With mBEEF, we obtain for InSnBi (I4mm) a formation energy from the elements of 0.11 eV per atom.